Computed values

formula	symmetry	system	functional	remark	result
the gas-phase reaction Fe(vtms)(CO)4 → Fe(vtms)(CO)3 + CO	-	vtms: vinyltrimethylsilane	a collision-limit estimate on CCSD(T)//PBE0-D3(BJ)	not checked against measurements; a ground state's spin is unsure; a large T1 diagnostic	log10 of an upper bound on the high-pressure rate constant in s⁻¹ (200 °C) 4.1; log10 of an upper bound on the high-pressure rate constant in s⁻¹ (300 °C) 6.5; log10 of an upper bound on the high-pressure rate constant in s⁻¹ (400 °C) 8.1
clean TiN(100)	-	C atom (bonded to 3 F and C; one of 2 alike) of intact adsorbed hexafluoroacetylacetone (enol), coverage 0.86 per nm²	PBEsol ΔSCF on r²SCAN+rVV10 geometries	not checked against measurements; at best metastable, as a reacted form is lower	core-level C 1s binding-energy shift (relative to C bonded to 3 F and C in gaseous Hhfac, 1.34, 1.34, 1.34 and 1.52 Å from its heavy neighbours, after adding the adsorbate-free surface's work function) -4.14 eV
gaseous MoOFCl	-	name: chlorofluorooxomolybdenum	binary-encounter-Bethe (BEB) theory on Hartree-Fock orbitals with an ωB97M-V threshold	not checked against measurements; Hartree-Fock's electronic state may differ from DFT's	total electron-impact ionization cross section at 10 eV 0.00730 Å²; total electron-impact ionization cross section at 12 eV 0.120 Å²; total electron-impact ionization cross section at 15 eV 0.691 Å²; total electron-impact ionization cross section at 20 eV 2.43 Å²; total electron-impact ionization cross section at 30 eV 5.26 Å²; total electron-impact ionization cross section at 50 eV 7.85 Å²
Os	P63/mmc	Ga on Os's site at the I2 stacking fault on (0001)	PBEsol on r²SCAN geometries	not checked against measurements; the reference site may not be converged	segregation energy (on the site nearest the fault plane, negative if bound) -0.583 eV
substrate-free 1L 2H-WSe₂ with one Ge adatom	-	-	rev-vdW-DF2	-	most stable charge with Fermi level in mid gap 0.00 e
bare W(110)	-	reaction [S]* + Hf(OiPr)4 → OiPr* + [S]Hf(OiPr)3* (Hf(OiPr)4 = tetraisopropoxohafnium) at a full inhibitor layer of butanethiol (bound by BuSH → C4H9* + S* + ½ H2; 2.7 per nm²), 1.48 nm² cell	optB88-vdW//r²SCAN+rVV10	not checked against measurements; an unconfirmed saddle	transition-state energy (relative to the separated reactants) -0.40 eV
Xe–Re pair (neutral atoms, isolated)	-	lowest electronic state found, relative to the separate atoms	scalar-relativistic Hartree-Fock	not checked against measurements	interaction energy (0.4 Å apart) 8630.5 eV; interaction energy (0.45 Å apart) 5988.0 eV; interaction energy (0.5 Å apart) 4303.0 eV; interaction energy (0.6 Å apart) 2389.4 eV; interaction energy (0.7 Å apart) 1384.6 eV; interaction energy (0.8 Å apart) 829.7 eV
SiHI* → SiH* + I* on Mo(321)	-	-	RPBE//rev-vdW-DF2	the saddle is mainly another motion than the bond's breaking	activation barrier from the adsorbed reactant 0.28 eV
Cr–Xe pair (neutral atoms, isolated)	-	lowest electronic state found, relative to the separate atoms	scalar-relativistic CCSD(T)	not checked against measurements	interaction energy (1 Å apart) 179.7 eV; interaction energy (1.1 Å apart) 118.3 eV; interaction energy (1.2 Å apart) 80.13 eV; interaction energy (1.3 Å apart) 54.82 eV; interaction energy (1.4 Å apart) 37.33 eV; interaction energy (1.5 Å apart) 25.66 eV
Si-I	-	As–As complex (As_Si–As_Si), in its lowest form at each charge	DFT-HSE06	the pair may not be bound	lowest principal value of the elastic dipole (positive if it expands the crystal) (charge +1, Fermi level at the valence band top) 0.9 eV; middle principal value of the elastic dipole (positive if it expands the crystal) (charge +1, Fermi level at the valence band top) 0.9 eV; highest principal value of the elastic dipole (positive if it expands the crystal) (charge +1, Fermi level at the valence band top) 9.6 eV
isolated slab with 8 metal-atom layers built from bulk P21/c HfO₂ in the (1̄01) orientation	-	with 1 × (3 O replaced by 2 N) on each face per 35 Å² cell	r²SCAN on r²SCAN+rVV10 geometries	not checked against measurements	surface energy (mean of both faces, relative to the crystal and free NH3 and H2O at 0 K) 3.7 J/m²; energy relative to the bulk monoclinic (P21/c) phase and free NH3 and H2O at 0 K 1002.9 meV per cation; energy change from the bare film (per 3 O replaced by 2 N, taking up NH3 and giving off H2O, negative if favorable) 4.525 eV; magnitude of the difference between its faces' vacuum levels 0.00 eV
H₃PO₄-induced Si–O bond breaking in SiF₃-OAs(OH)₂, a model compound for arsenic-doped oxide (AsSG), in water	-	3 further explicit waters, etchant at 1 mol/L, associative path	r²SCAN-D4/SMD//B3LYP-D4	this method missed its lab check; in ωB97M-V/SMD it lies below a neighboring minimum, so is no barrier from that side; a structure keeps a stray imaginary mode	Gibbs energy of the third transition state relative to the separated reactants (H transfer, 25 °C) 12.5 kJ/mol
the reaction CH2NH* → CH2* + NH* on Ru(0001)	-	-	r²SCAN+rVV10//rev-vdW-DF2	the same calculation in rev-vdW-DF2 missed its lab check	activation barrier from the adsorbed reactant 1.07 eV; energy of the transition state relative to the gas-phase reactant -1.07 eV
amorphous In-Zn-O with In:Zn = 1:1	-	O atom (neighbours Zn at 1.96 Å (which has 4 O), In at 2.03 Å (5 O), In at 2.13 Å (5 O); 2.53 Å from the defect) at an O vacancy (charge +2; the missing O was bonded to 4 In; nearest metals In at 2.1 Å, In at 2.3 Å, In at 2.6 Å, In at 2.7 Å and Zn at 3.0 Å)	LAK ΔSCF on r²SCAN geometries	not checked against measurements; a learned potential made the glass; includes a lasting rearrangement of the glass; without the cell's charged background, about 0.2 eV higher per unit of positive charge	core-level O 1s binding-energy shift (relative to its element's mean in the defect-free film) 0.12 eV
InGaZnO₄	P2/m, #10	vacancy–Sn complex (V_Ga–Sn_Ga), Ga and Zn ordered in rows, charge -1, spin 1/2, about C1 symmetry, nucleus: Sn with 5 O at 1.94 to 2.06 Å, part of the defect, 4.01 Å from the atom with the most spin	DFT-HSE06	this charge is never the stable one; the isotropic part lacks core polarization	isotropic ¹¹⁹Sn hyperfine coupling a 3.77 MHz; axial ¹¹⁹Sn hyperfine coupling b (A∥ = a + 2b) 0.37 MHz
Ca–Zn pair (neutral atoms, isolated)	-	lowest electronic state found	scalar-relativistic r²SCAN	-	highest occupied orbital energy (0.5 Å apart) -3.89 eV; highest occupied orbital energy (0.6 Å apart) -3.68 eV; highest occupied orbital energy (0.7 Å apart) -3.52 eV; highest occupied orbital energy (0.8 Å apart) -3.52 eV; highest occupied orbital energy (0.9 Å apart) -3.53 eV; highest occupied orbital energy (1 Å apart) -3.50 eV
one Re atom on free-standing monolayer 1H-MoS2 with a vacancy of one Mo and three of its S neighbours (cut from the upper face)	-	-	r²SCAN+rVV10	this method missed its lab check; a second code binds it more weakly	binding energy (at its deepest site, against the free atom, positive if bound) 8.29 eV
gas-phase reaction InH3(NCMe) → InH3 + MeCN	-	NCMe: acetonitrile	r²SCAN-D4//PBE0-D3(BJ)	this method missed its lab check	bond dissociation enthalpy at 298 K 54.4 kJ/mol
amorphous Ga-Zn-O with Ga:Zn = 1:2	-	O atom (bonded to 1 Ga and 3 Zn; 2.99 Å from the defect) at interstitial H (charge -1; as H on metal; nearest metals Ga at 1.6 Å, Zn at 1.8 Å, Zn at 2.8 Å, Ga at 2.9 Å and Ga at 2.9 Å)	HSE06 on r²SCAN geometries	such values missed their lab check; a learned potential made the glass; usually not the lowest form at this charge	quadrupole coupling C_Q of ¹⁷O -2.57 MHz
zinc-blende BP	-	Ni dopant on a B site	DFT-HSE06	less sure for a partly filled d or f shell; this method missed its lab check	transition level above valence band (+1/0) 0.33 eV; transition level below conduction band (+1/0) 1.63 eV; transition level above valence band (0/-1) 1.12 eV; transition level below conduction band (0/-1) 0.84 eV
reaction of Al(CH₃)₂Cl with HCl to form Al(CH₃)Cl₂ and CH₄ in the gas phase	-	-	transition-state theory with Eckart tunneling on PBE0-D3(BJ)//ωB97X-D3(BJ)	the same calculation in ωB97M-V missed its lab check on rates	log10 of the rate constant in cm³ molecule⁻¹ s⁻¹ (100 °C, high-pressure limit) -12.7; log10 of the rate constant in cm³ molecule⁻¹ s⁻¹ (200 °C, high-pressure limit) -12.8; log10 of the rate constant in cm³ molecule⁻¹ s⁻¹ (300 °C, high-pressure limit) -12.8; log10 of the rate constant in cm³ molecule⁻¹ s⁻¹ (400 °C, high-pressure limit) -12.7
gas-phase ion-pair formation e⁻ + HfF(NMe2) → Hf(NMe2)⁺ + F⁻ + e⁻	-	-	CCSD(T)//ωB97X-D3(BJ)	not checked against measurements; spin-contaminated	thermochemical threshold energy at 0 K 9.49 eV
layered hexagonal AlN alloyed with La (8.33% of the cation sublattice), flat layers imposed	-	clamped to the wurtzite phase's (0001) plane at -1% biaxial strain, one quasi-random Al44La4N48 cell	r²SCAN+rVV10	-	mean Bader charge of Al 2.50 e; mean Bader charge of La 1.78 e; mean Bader charge of N -2.44 e
0°-aligned heterobilayer with a MoS₂ bottom layer, a WS₂ top layer and the stacking sequence AbA CaC	-	sites lettered from the bottom, anions in capitals, strained to a common lattice, doped by two symmetric gates, carriers at 300 K, atoms held fixed	rev-vdW-DF2 with spin-orbit coupling	not checked against measurements	share of the carriers on layer 1 from the bottom with 0.3×10¹³ electrons per cm² 0.75; share of the carriers on layer 2 from the bottom with 0.3×10¹³ electrons per cm² 0.25; share of the carriers on layer 1 from the bottom with 1×10¹³ electrons per cm² 0.69; share of the carriers on layer 2 from the bottom with 1×10¹³ electrons per cm² 0.31; share of the carriers on layer 1 from the bottom with 3×10¹³ electrons per cm² 0.62; share of the carriers on layer 2 from the bottom with 3×10¹³ electrons per cm² 0.38
Pca2₁ ZrO₂ with Ga on 6.25% and Ta on 6.25% of the cation sites	-	stress-free, one quasi-random Zr28Ga2Ta2O64 cell	DFT-PBEsol	not checked against measurements	Hill bulk modulus 192 GPa; Hill shear modulus 95 GPa
gaseous Ti(C11H23N2)2Cl2 (C11H23N2 has SMILES CCCCC(=NC(C)C)[N-]C(C)C)	-	from the crystal with space group Pccn, 4 formula units per primitive cell	r²SCAN on an unrelaxed geometry taken from a crystal	-	energy of the S = 1 state relative to the S = 0 state 211 kJ/mol
LiPtIn₂	Fm3̄m, #225	r2SCAN structure	r²SCAN with spin–orbit coupling	-	ballistic conductance per area (across the (001) plane) 0.589 ×10¹⁵ S/m²; ballistic conductance per area (across the (110) plane) 0.581 ×10¹⁵ S/m²; ballistic conductance per area (across the (111) plane) 0.613 ×10¹⁵ S/m²
TaN	P6̄2m, #189	Oᵢ diffusion, on the way O takes a site of N and pushes that atom out, in the slowest direction, within the (001) plane	r²SCAN+rVV10 + harmonic transition-state theory on rescaled r²SCAN geometries and vibrations	not checked against measurements; a lower path may have been missed	log10 of the diffusivity in m²/s (100 °C) -73.6; log10 of the diffusivity in m²/s (400 °C) -43.3; log10 of the diffusivity in m²/s (800 °C) -29.2; activation energy of diffusion (Arrhenius slope at 400 °C) 5.04 eV; log10 of the diffusion prefactor D0 in m²/s (400 °C) -5.6
zinc-blende-type GaN alloyed with Zn and Mo at cation fractions of 12.5% and 4.17%, respectively	-	stress-free, one quasi-random Ga40Zn6Mo2N48 cell	DFT (LDA)	not checked against measurements	lattice constant a 4.480 Å
short-circuited ZrN(111)/Al₀.₇₅Sc₀.₂₅N(0001)/ZrN(111) capacitor with a wurtzite film and N-terminated electrodes	-	8 cation planes thick, ordered alloy with zigzag chains of the rarer cation, rock-salt ZrN strained to fit the film, single domain	r²SCAN+rVV10	not checked against measurements; an electrode reconstructed; an interface reacted	out-of-plane polarization in the film's middle as a share of the bulk's 97 %
CuAl₂	I4/mcm, #140	W dopant on a Cu site, rich limits set by the pure elements or spontaneous vacancies, ignoring other compounds	PBEsol on r²SCAN geometries	not checked against measurements	solution energy (Cu-rich, W from bulk W) 1.78 eV; solution energy (Al-rich, W from bulk W) 1.26 eV
zinc-blende SiC	-	Cd dopant on a C site	DFT-HSE06	-	distance from the Cd atom to its nearest neighbour, Si (charge +1) 2.31 Å; displacement of the Cd atom from the lattice site (charge +1) 0.01 Å; distance from the Cd atom to its nearest neighbour, Si (charge 0) 2.29 Å; displacement of the Cd atom from the lattice site (charge 0) 0.08 Å